| formula | symmetry | system | theory | result | experiment |
|---|---|---|---|---|---|
| Pd5SnGe | P4/mmm | - | PET-OMAD-S (machine-learned potential) | atomic volume 15.8 Å^3/atom | - |
| Sc2HfZr3Zn6 | I4mm | +2% biaxial strain in the (001) plane | r²SCAN | εzz (z normal to the (001) plane) -2.616 % | - |
| L12 PtNi3 | - | ε_biax = +2% in the (111) plane | GGA-PBEsol | total magnetic moment per atom 0.60 μB/atom | unstrained PtNi3 (Cu3Au type (L1_2), ordered, Pm-3m): saturation moment per atom = 0.38 μB (annealed, ordered; extrapolated to 0 K) |
| orthorhombic MgRuGa | No. 38 | - | r²SCAN | lattice parameter a 4.190 Å; unit-cell parameter b 3.223 Å; lattice parameter c 13.13 Å; ρ 7.311 g cm⁻³; ⟨dNN⟩ 2.627 Å | - |
| tetragonal GeSe2 | No. 122 | ε_biax = -1% in the (110) plane | HISS | calculated direct band gap 3.217 eV | unstrained GeSe2 (P21/c): band gap = 2.5 eV (crystalline) |
| orthorhombic Pd6InGe | No. 69 | - | SevenNet-0 (machine-learned potential) | formation energy -0.33 eV/atom | - |
| tetragonal Ti4O5 | No. 87 | - | BLYP | density of states within about 0.2 eV of the Fermi energy 0.454 states/eV per atom | - |
| orthorhombic TaP | No. 63 | ε_biax = +1% in the (001) plane | r²SCAN | distance from phosphorus to the furthest atom in its first coordination sphere 2.887 Å; εzz (z normal to the (001) plane) 0.250 % | - |